Calculated properties

Formula; Space group; System; Theory; Remark; Result; measured
FeIrO4; I41md; -; r2SCAN+rVV10; -; incompressibility 229 GPa; -
triclinic Bi₈FeSb₃S₁₆Br₄; P1̄, no. 2; -; r2SCAN+rVV10; -; average volume per atom 24.1 Å³/atom; -
tetragonal Ag₂BeSnTe₄; I4̄2m, no. 121; -; r2SCAN meta-GGA; -; magnetic moment 0.00 μB per atom; -
orthorhombic TiTa₄W₃; Pmmm, no. 47; (112) face; r2SCAN meta-GGA; -; workfunction 4.79 eV; -
orthorhombic Zn₃CrN₄; Pmn2₁, no. 31; Va_N[0] center; r2SCAN meta-GGA; -; vacancy-induced Δμ_tot 1 μB; -
orthorhombic NaSi₂N₃; Cmc2₁, no. 36; -; r2SCAN+rVV10; -; "self-trapped hole (STH) level above Ev 1.00 eV; self-trapping energy of the hole polaron 0.14 eV"; -
cubic DyH₂; -; -; r2SCAN meta-GGA; -; "density ρ 7.86 g/cc; Fermi-level density of states 0.209 per eV per atom"; density = 7.76 g/cm³ (fluorite)
orthorhombic Y₂AgS; Cmcm, no. 63; (010) face; r2SCAN meta-GGA; -; workfunction 2.61 eV; -
hexagonal Cs₂Pt; P6₃/mmc, no. 194; -; r2SCAN meta-GGA; -; magnetic moment 0.00 μB per atom; -
monoclinic Sr₂BeO₃; C2/c, no. 15; -; r2SCAN+rVV10; -; ΔEf -2.95 eV/atom; -
tetragonal Zn₃As₂; P4₂/nmc, no. 137; -; r2SCAN meta-GGA; -; "density ρ 5.66 g/cc; decomposition energy (negative if stable) -61 meV per atom; cohesive energy per atom 2.25 eV/atom"; density = 5.578 g/cm³ (D5_9, tetragonal)
NaPt2Se3; P-3m1; -; r2SCAN+rVV10; -; magnetic moment 0.00 μB per atom; -
orthorhombic LaNiGa₂; Cmmm, no. 65; (001) face, spin polarization neglected; r2SCAN meta-GGA; -; specific surface energy 1.24 J/m^2; -
LaZnSbO; P4/nmm; (102) surface; r2SCAN meta-GGA; on (102), next to La and O; "r²SCAN barrier height ΔE‡ for dissociating adsorbed H₂ 0.75 eV; DFT-r2SCAN reaction barrier for H₂ dissociation starting from the free molecule and clean surface 0.67 eV; H₂ dissociated-state energy with the fragments next to each other (r2SCAN meta-GGA) 0.55 eV; r2SCAN transition-state energy for H₂ dissociation 0.67 eV"; -
Y2GeS; R-3m; -; HSE06 hybrid DFT; -; calculated VBM–CBM gap 0.00 eV; -
rocksalt SnSe; -; (110) face; RPBE; -; ΔE_CO* (RPBE) -0.03 eV; -
FeB-type MnB; -; -; r2SCAN meta-GGA; -; "crystal elongation from the Wulff construction 1.05; ECS flatness 1.05; dominant facet family's share of the equilibrium crystal shape (ECS) area 30 %; Wulff-shape surface energy Σγ_hkl A_hkl/ΣA_hkl 2.751 J/m^2; formation energy at a particle size of 5 nm -0.285 eV/atom; Wulff shape sphericity Ψ 0.94"; -
M'-YTaO₄; -; W_Ta center; the study of a defect (r2SCAN, along one configuration coordinate); -; "full width at half height of the defect luminescence band at 300 K 0.65 eV; Huang-Rhys factor of the defect 10.1"; -
tetragonal CaCdSi₂As₄; I4̄, no. 82; -; r2SCAN meta-GGA; -; average volume per atom 24.7 Å³/atom; -
orthorhombic YRhGa; Pnma, no. 62; (101) face; r2SCAN meta-GGA; -; workfunction 3.07 eV; -
ilmenite-type MgGeO3; R-3; -; PBE0; -; ΔEf -2.21 eV/atom; MgGeO3 (phase not stated): formation enthalpy = -1208.3 kJ/mol (298 K)
orthorhombic Ca₂TiO₄; Pbam, no. 55; -; r2SCAN meta-GGA; -; incompressibility 143 GPa; -
orthorhombic Mg₇SiN₆; Ibam, no. 72; -; r2SCAN meta-GGA; -; r2SCAN high-frequency relative permittivity 4.84; -
tetragonal Ga₂GeTe; I4̄2d, no. 122; (110) face; band alignment in G0W0 (on r2SCAN's bands); -; "G0W0 ionization potential 5.38 eV; one-shot GW electron affinity at the most stable facet 4.20 eV"; -
monoclinic Ti₂NiSi₂; C2/m, no. 12; -; r2SCAN meta-GGA; -; "density ρ 5.06 g/cc; decomposition energy (negative if stable) 32 meV per atom; cohesive energy per atom 5.47 eV/atom; Fermi-level density of states 0.67 per eV per atom"; -
W2Si; Fddd; -; r2SCAN-L; -; ΔEf -0.09 eV/atom; -
monoclinic BaGaN; C2/m, no. 12; -; r2SCAN+rVV10; -; "rigidity modulus 30 GPa; Young modulus 75 GPa"; -
orthorhombic SnGeO₄; Cmmm, no. 65; -; the study of doping limits (r2SCAN, against HSE06's band edges); -; "n-type dopability limit below the conduction-band minimum (CBM) -1.80 eV; EF − EV at the p-type doping limit 0.93 eV"; -
Ac2InTe; Cmcm; -; r2SCAN+rVV10; -; "density ρ 7.84 g/cc; decomposition energy (negative if stable) 3 meV per atom; cohesive energy per atom 4.39 eV/atom; Fermi-level density of states 0.34 per eV per atom"; -
monoclinic Ga₄TiO₈; C2/m, no. 12; Pᵢ center; the study of a defect (r2SCAN, against HSE06's band edges, with one trapped carrier's self-interaction removed); -; "defect formation energy at mid-gap under the most favorable growth conditions -1.38 eV; ΔEf of the interstitial (EF at mid-gap, μ of the pure element) -2.03 eV"; -
trigonal In₁₂V(PF₆)₁₁F₆; P3̄m1, no. 164; -; r2SCAN meta-GGA; -; magnetic moment 0.00 μB per atom; -
monoclinic Na₃BN₂; P2₁/c, no. 14; -; r2SCAN+rVV10; -; ΔEf -0.67 eV/atom; -